* AlIn2As3 (space group #119), Ga_Al, 1/5 substitution: LDA (remark: doubtful: it includes the strain energy of another functional's geometry) substitution energy 0.39 eV